{"formula": "Si4Ge3C", "sg": "P-43m", "xc": "LDA", "total density of states (TDOS) at EF [states/eV per atom]": 0.041}
{"formula": "Hf2Si2Ge3C", "sg": "Fmm2", "xc": "PBE", "total density of states (TDOS) at EF [states/eV per atom]": 0.463}
{"formula": "1T-chromium ditelluride", "case": "at the lattice parameters of RhTe2", "xc": "rVV10", "total density of states (TDOS) at EF [states/eV per atom]": 0.607, "mean magnitude of the group velocity on the Fermi surface [10⁵ m/s]": 5.087, "near-EF spin polarization [%]": 29.28, "maximum atom-resolved spin moment [Bohr magnetons]": 2.704}
{"formula": "Ti2Fe4SnC", "sg": "P4/mmm", "xc": "r2SCAN", "total density of states (TDOS) at EF [states/eV per atom]": 0.097}
{"formula": "rock-salt vanadium monoxide", "sg": "Fm-3m", "xc": "LDA", "total density of states (TDOS) at EF [states/eV per atom]": 1.084, "mean magnitude of the group velocity on the Fermi surface [10⁵ m/s]": 4.741}
{"formula": "AuHgPb8", "sg": "C222", "case": "-3% biaxial strain in the (010) plane", "xc": "PBE", "remark": "doubtful", "total density of states (TDOS) at EF [states/eV per atom]": 0.407, "E(ε) − E(0) [meV per atom]": 7.583}
{"formula": "PbSi9", "sg": "C2", "xc": "PW91", "total density of states (TDOS) at EF [states/eV per atom]": 0.331}
{"formula": "Ca2HfVO6", "sg": "P4/mmm", "case": "at the lattice parameters of Ca2TiVO6", "xc": "PBEsol", "remark": "doubtful", "total density of states (TDOS) at EF [states/eV per atom]": 0.273, "maximum atom-resolved spin moment [Bohr magnetons]": 0.456}
{"formula": "SbBPAs", "sg": "R3m", "case": "at the lattice parameters of TlBPAs", "xc": "PBE", "total density of states (TDOS) at EF [states/eV per atom]": 0.429, "mean magnitude of the group velocity on the Fermi surface [10⁵ m/s]": 5.587}
{"formula": "AgAl", "sg": "Pmmn", "case": "+1.2% biaxial strain parallel to (010)", "xc": "r2SCAN", "total density of states (TDOS) at EF [states/eV per atom]": 0.226}
{"formula": "body-centered cubic niobium", "xc": "revTPSS", "total density of states (TDOS) at EF [states/eV per atom]": 1.518, "mean magnitude of the group velocity on the Fermi surface [10⁵ m/s]": 5.845}
{"formula": "RbAu5", "sg": "P6/mmm", "xc": "PBEsol", "total density of states (TDOS) at EF [states/eV per atom]": 0.224}
{"formula": "Pr2ZnTiO6", "sg": "Fm-3m", "xc": "r2SCAN", "total density of states (TDOS) at EF [states/eV per atom]": 2.151, "near-EF spin polarization [%]": 100, "maximum atom-resolved spin moment [Bohr magnetons]": 1.978}
{"formula": "anti-CdI2-type tantalum hemicarbide", "case": "+2.4% biaxial strain parallel to (0001)", "xc": "LDA", "total density of states (TDOS) at EF [states/eV per atom]": 0.242, "mean magnitude of the group velocity on the Fermi surface [10⁵ m/s]": 3.923, "E(ε) − E(0) [meV per atom]": 27.90, "mean in-plane normal stress in the tension-positive convention [GPa]": 13.38}
{"formula": "YGe2", "sg": "P6/mmm", "xc": "BLYP", "total density of states (TDOS) at EF [states/eV per atom]": 0.524, "mean magnitude of the group velocity on the Fermi surface [10⁵ m/s]": 6.042}
{"formula": "Zr2Nb3C2N3", "sg": "Cm", "case": "uniaxial strain ε = +1.5% along [100]", "xc": "PBEsol", "total density of states (TDOS) at EF [states/eV per atom]": 0.349, "E(ε) − E(0) [meV per atom]": 3.035, "longitudinal stress in uniaxial tension (+) or compression (−) [GPa]": 5.422}
{"formula": "hafnium monochloride", "sg": "R-3m", "xc": "PBE+D3(BJ)", "total density of states (TDOS) at EF [states/eV per atom]": 0.235, "mean magnitude of the group velocity on the Fermi surface [10⁵ m/s]": 2.592}
{"formula": "manganese telluride", "sg": "Fm-3m", "case": "+1% biaxial strain parallel to (111)", "xc": "RPBE", "remark": "not the ground state", "total density of states (TDOS) at EF [states/eV per atom]": 0.484, "mean magnitude of the group velocity on the Fermi surface [10⁵ m/s]": 5.029, "near-EF spin polarization [%]": 11.02, "maximum atom-resolved spin moment [Bohr magnetons]": 4.431, "E(ε) − E(0) [meV per atom]": 1.060, "mean in-plane normal stress in the tension-positive convention [GPa]": 0.754, "observed": "unstrained MnTe (NiAs type, P63/mmc): ordered moment = 5 μB (for Mn)"}
{"formula": "Y2MnIrPb2", "sg": "P-4m2", "case": "at the lattice parameters of Y2MnCoPb2", "xc": "r2SCAN", "total density of states (TDOS) at EF [states/eV per atom]": 0.537, "near-EF spin polarization [%]": 65.00, "maximum atom-resolved spin moment [Bohr magnetons]": 3.966}
{"formula": "Ca2TiNbSe6", "sg": "P-3m1", "xc": "r2SCAN", "total density of states (TDOS) at EF [states/eV per atom]": 0.142}
{"formula": "TaInB4", "sg": "Pmmm", "xc": "PBEsol", "total density of states (TDOS) at EF [states/eV per atom]": 0.253}
{"formula": "FeNbSe4", "sg": "Cm", "case": "+1% biaxial strain in the (100) plane, other dimensions held", "xc": "r2SCAN", "total density of states (TDOS) at EF [states/eV per atom]": 0.240}
{"formula": "VSiC2", "sg": "P-4m2", "xc": "r2SCAN", "total density of states (TDOS) at EF [states/eV per atom]": 0.385, "mean magnitude of the group velocity on the Fermi surface [10⁵ m/s]": 3.165, "maximum atom-resolved spin moment [Bohr magnetons]": 0.763}
{"formula": "GeInSbTe4", "case": "sheet", "xc": "PBEsol", "total density of states (TDOS) at EF [states/eV per atom]": 0.306}
{"formula": "3C-silver", "xc": "AM05", "total density of states (TDOS) at EF [states/eV per atom]": 0.261, "mean magnitude of the group velocity on the Fermi surface [10⁵ m/s]": 14.54, "C11 [GPa]": 130.3, "C12 [GPa]": 100.4, "observed": "C11 = 119 GPa (single crystal), C12 = 90 GPa (fcc, single crystal)"}
{"formula": "SbAuS3", "sg": "R3c", "case": "external pressure of 0.5 GPa", "xc": "PBEsol", "total density of states (TDOS) at EF [states/eV per atom]": 0.456}
{"formula": "MnSe", "sg": "P63/mmc", "xc": "PBE", "remark": "not the ground state", "total density of states (TDOS) at EF [states/eV per atom]": 0.915, "mean magnitude of the group velocity on the Fermi surface [10⁵ m/s]": 3.162, "near-EF spin polarization [%]": -20.67, "maximum atom-resolved spin moment [Bohr magnetons]": 3.026}
{"formula": "ReSSe", "case": "sheet", "xc": "r2SCAN", "total density of states (TDOS) at EF [states/eV per atom]": 0.574}
{"formula": "Mo2GeC", "sg": "P3m1", "xc": "PBE", "remark": "doubtful", "total density of states (TDOS) at EF [states/eV per atom]": 0.552}
{"formula": "ruthenium(III) oxide", "sg": "C2/c", "xc": "r2SCAN", "total density of states (TDOS) at EF [states/eV per atom]": 0.186}
{"formula": "Ti2S3O", "sg": "Amm2", "case": "uniaxial strain ε = -0.8% along [010]", "xc": "r2SCAN", "total density of states (TDOS) at EF [states/eV per atom]": 0.064}
{"formula": "Ru3Rh2Al5", "sg": "P4/mmm", "xc": "r2SCAN", "remark": "doubtful: the k-mesh, or the interpolation on it, may be too coarse", "total density of states (TDOS) at EF [states/eV per atom]": 0.531}